Computed values

formula	system	theory	remark	result
trimethylsilyl chloride on clean Co(0001)	not dissociated, surface concentration 1.19E14 cm-2	r2SCAN+rVV10	at best metastable, as a reacted form is lower in r2SCAN+rVV10	shortest Cl-Co bond length between adsorbate and surface 2.54 angstrom; largest change in silicon-chlorine bond length on adsorption 0.050 angstrom
Si₂Cl₆ adsorbate on Si-terminated CoSi₂(111) bearing 2.7 Co atoms nm⁻²	lateral cell area: 1.12 nm²	rev-vdW-DF2	-	minimum adsorbate–surface Cl–Co distance 2.33 angstrom; longest Cl–Si bond in the adsorbed species 2.10 angstrom; r(Si–Si) within the adsorbate 2.37 angstrom